Relaxed structures from a DFT study of In at the coincidence interface of Rh(111) with β-Si3N4(0001)

They can include metastable forms and reference structures, such as a clean host or a free molecule. Learned potentials proposed many of the starting structures, and made any amorphous part.

A slab (InN96Rh125Si72), relaxed in r2SCAN with the first 67 atoms held:
294
Lattice="13.4368 0 0 -6.7184 11.6366 0 0 0 34" pbc="T T F"
N 11.208 1.063 15.329
N 2.041 1.396 15.323
N 6.912 1.42 15.329
N 4.489 4.951 15.323
N 0.187 5.293 15.323
N 8.804 5.268 15.328
N -2.246 8.872 15.328
N 6.876 9.137 15.328
N 2.033 9.157 15.329
Si 5.164 1.599 15.392
Si -1.199 2.487 15.392
Si 9.484 3.669 15.429
Si -1.53 5.523 15.445
Si 5.546 6.323 15.445
Si 2.751 7.554 15.392
Si 5.152 9.348 15.429
Si -1.201 10.26 15.429
Si -4.018 11.432 15.445
N -2.229 3.907 15.501
N 4.496 7.736 15.501
N -2.269 11.634 15.501
N 2.239 3.88 16.629
N 8.957 0.001 16.717
Si 1.521 2.249 16.732
N -0.155 2.424 16.71
N 4.697 2.535 16.71
Si 4.01 4.074 16.732
Si 1.185 5.317 16.732
N 2.175 6.682 16.71
N -4.48 7.759 16.713
Si 10.708 0.245 16.761
Si 7.87 1.396 16.761
N 9.006 2.753 16.848
Si 8.342 6.039 16.802
N 6.59 6.101 16.846
N -1.86 6.539 16.846
Si -2.683 8.087 16.802
Si 7.775 9.151 16.802
Si 1.574 9.999 16.761
N 4.597 10.22 16.848
N -0.169 10.304 16.848
N -4.733 10.638 16.846
Rh 6.217 4.757 18.527
Rh -0.51 6.887 18.527
Rh -5.709 11.633 18.527
Rh 10.272 2.327 18.563
Rh 8.904 4.658 18.646
Rh -1.767 9.263 18.646
Rh 3.595 9.336 18.563
Rh 6.298 9.356 18.646
Rh -0.433 11.614 18.563
Rh -0.466 2.344 18.696
Rh 4.921 2.306 18.696
Rh 2.261 6.99 18.696
Rh 3.647 0.03 18.823
Rh 8.957 0.001 18.842
Rh 11.728 0.05 18.779
Rh 7.529 2.376 18.779
Rh -1.799 4.586 18.823
Rh -3.114 6.835 18.813
Rh 4.869 7.025 18.823
Rh 7.474 7.038 18.813
Rh 0.896 9.214 18.779
Rh -4.362 9.404 18.813
Rh 2.267 2.317 18.878
Rh 0.871 4.637 18.878
Rh 3.578 4.686 18.878
In 7.677 7.096 5.218
N 4.486 0.005 6.499
N -2.241 3.903 6.495
N 4.487 7.75 6.506
N 11.181 1.061 6.693
N 2.019 1.424 6.699
N 6.948 1.423 6.693
N 4.488 4.929 6.704
N 0.237 5.293 6.698
N 8.746 5.35 6.721
Si 5.484 6.219 6.723
N -2.253 8.802 6.701
N 6.957 9.099 6.695
N 2.033 9.166 6.711
Si 5.365 1.461 6.943
Si 12.009 2.407 6.944
Si 2.798 0.05 6.956
Si 9.517 3.944 6.96
Si -1.339 5.336 6.956
Si 2.82 7.786 6.957
Si 5.347 9.163 6.953
Si -1.426 10.156 6.95
N 8.966 0.002 8.084
Si 10.707 0.188 8.056
Si 7.93 1.417 8.06
Si 1.535 2.286 8.063
N 2.244 3.879 8.091
Si 3.99 4.088 8.051
Si 1.224 5.297 8.068
N -4.473 7.751 8.074
Si -2.721 7.944 8.075
Si 7.938 9.175 8.093
Si 1.537 10.03 8.061
N 4.666 2.424 8.158
N -0.235 2.513 8.154
N 8.997 2.861 8.159
Si 8.232 6.15 8.154
N -2.048 6.301 8.168
N 6.497 6.353 8.181
N 2.294 6.706 8.168
N 4.715 10.194 8.151
N -0.235 10.262 8.162
N -4.433 10.59 8.163
N 4.478 0 9.563
N 11.226 0.997 9.576
N 1.964 1.417 9.581
N 6.967 1.469 9.577
Si 5.214 1.619 9.624
Si -1.203 2.434 9.627
Si 9.447 3.701 9.65
N -2.233 3.879 9.564
N 4.501 4.879 9.581
N 0.247 5.347 9.582
N 8.709 5.291 9.616
Si -1.496 5.493 9.645
Si 5.504 6.313 9.607
Si 2.721 7.588 9.628
N 4.483 7.77 9.566
N -2.211 8.753 9.587
N 1.973 9.18 9.583
N 6.969 9.226 9.584
Si 5.215 9.371 9.637
Si -1.207 10.198 9.636
Si -4.004 11.47 9.643
N 8.96 0.001 11.027
Si 10.704 0.188 11.024
Si 7.925 1.416 11.026
Si 1.531 2.276 11.027
N -0.224 2.452 11.048
N 4.708 2.458 11.046
N 2.24 3.88 11.032
Si 3.987 4.07 11.021
Si 1.209 5.3 11.027
N -4.479 7.757 11.03
Si -2.732 7.944 11.035
Si 7.926 9.177 11.038
Si 1.53 10.033 11.025
N 8.961 2.844 11.065
Si 8.236 6.154 11.053
N -2.009 6.338 11.065
N 6.488 6.33 11.057
N 2.238 6.73 11.05
N -0.226 10.212 11.06
N 4.714 10.22 11.058
N -4.482 10.605 11.064
N 4.476 -0.001 12.51
N 11.214 1.026 12.469
N 1.996 1.408 12.47
N 6.944 1.443 12.469
Si 5.189 1.609 12.494
Si -1.203 2.461 12.496
Si 9.453 3.692 12.518
N -2.239 3.885 12.51
N 4.501 4.904 12.469
N 0.222 5.327 12.471
N 8.718 5.289 12.485
Si -1.527 5.494 12.523
Si 5.52 6.336 12.514
Si 2.733 7.572 12.496
N 4.482 7.759 12.512
N -2.224 8.787 12.477
N 1.998 9.173 12.471
N 6.94 9.199 12.476
Si 5.189 9.364 12.512
Si -1.204 10.22 12.513
Si -3.991 11.447 12.523
N 8.957 0.001 13.934
Si 10.706 0.186 13.912
Si 7.923 1.422 13.913
Si 1.525 2.27 13.911
N -0.226 2.453 13.921
N 4.708 2.458 13.921
N 2.24 3.88 13.921
Si 3.992 4.067 13.909
Si 1.203 5.304 13.911
Si 8.255 6.146 13.931
N 2.236 6.729 13.922
N -4.48 7.759 13.939
Si -2.734 7.961 13.927
Si 7.909 9.171 13.927
Si 1.525 10.031 13.913
N 8.963 2.842 13.954
N 6.507 6.321 13.959
N -2.008 6.359 13.961
N -0.225 10.221 13.953
N 4.699 10.214 13.952
N -4.502 10.599 13.961
Rh 11.618 1.545 20.849
Rh 2.249 8.556 20.849
Rh 0.89 1.524 20.922
Rh 6.286 1.527 20.85
Rh 4.948 3.885 20.922
Rh 0.877 6.218 20.921
Rh 8.922 6.186 20.914
Rh -3.104 8.508 20.913
Rh 4.916 8.555 20.949
Rh 7.617 8.569 20.913
Rh 3.631 1.54 20.979
Rh 8.952 1.556 20.959
Rh -0.479 3.837 20.98
Rh 2.238 3.873 21.031
Rh 7.598 3.891 20.963
Rh 10.286 3.853 20.952
Rh -1.786 6.184 20.963
Rh 3.565 6.249 20.98
Rh 6.25 6.205 20.964
Rh -0.454 8.508 20.964
Rh 0.889 10.849 20.958
Rh -4.467 10.873 20.964
Rh -1.767 10.855 20.953
Rh 3.593 10.857 20.961
Rh 6.292 10.863 20.966
Rh -0.441 0.772 23.133
Rh 2.244 0.774 23.149
Rh 4.942 0.772 23.14
Rh 7.616 0.775 23.129
Rh 10.303 0.767 23.128
Rh 6.266 3.105 23.134
Rh 8.947 3.105 23.143
Rh 11.637 3.083 23.143
Rh -0.449 5.42 23.149
Rh 4.921 5.428 23.149
Rh 10.289 5.417 23.131
Rh 0.89 7.747 23.134
Rh 3.574 7.767 23.14
Rh 6.268 7.768 23.129
Rh 8.957 7.753 23.093
Rh -3.122 10.074 23.132
Rh -0.45 10.068 23.144
Rh 2.234 10.079 23.13
Rh 4.938 10.086 23.145
Rh 0.886 3.099 23.166
Rh 3.585 3.091 23.167
Rh 2.244 5.434 23.165
Rh 7.595 5.434 23.152
Rh -1.791 7.734 23.152
Rh -5.806 10.091 23.155
Rh 11.643 -0.001 25.324
Rh -0.458 2.319 25.312
Rh 2.241 2.321 25.338
Rh 4.934 2.316 25.312
Rh 7.611 2.317 25.324
Rh 10.294 2.319 25.305
Rh -1.798 4.644 25.324
Rh 0.894 4.647 25.338
Rh 6.268 4.644 25.323
Rh 8.953 4.649 25.319
Rh 3.58 4.651 25.337
Rh -3.144 6.973 25.298
Rh -0.443 6.977 25.323
Rh 2.241 6.987 25.311
Rh 4.925 6.984 25.324
Rh 7.614 6.986 25.298
Rh -4.472 9.299 25.3
Rh -1.789 9.3 25.32
Rh 0.9 9.304 25.324
Rh 3.584 9.311 25.304
Rh 6.272 9.306 25.32
Rh -5.828 11.635 25.324
Rh -3.129 11.628 25.325
Rh -0.444 11.628 25.304
Rh 2.239 11.63 25.312
Rh 0.895 1.548 27.476
Rh 3.587 1.545 27.479
Rh 6.271 1.544 27.472
Rh 8.955 1.546 27.47
Rh 11.64 1.552 27.471
Rh -0.455 3.874 27.481
Rh 2.239 3.877 27.492
Rh 4.927 3.876 27.475
Rh 7.612 3.878 27.478
Rh 10.299 3.878 27.476
Rh -1.791 6.206 27.46
Rh 0.896 6.206 27.474
Rh 3.584 6.209 27.479
Rh 6.272 6.203 27.46
Rh 8.956 6.207 27.46
Rh -3.139 8.529 27.462
Rh -0.449 8.529 27.479
Rh 2.243 8.533 27.471
Rh 4.927 8.533 27.476
Rh 7.617 8.529 27.463
Rh -4.483 10.859 27.462
Rh -1.791 10.857 27.476
Rh 0.899 10.859 27.471
Rh 3.581 10.863 27.472
Rh 6.271 10.86 27.478
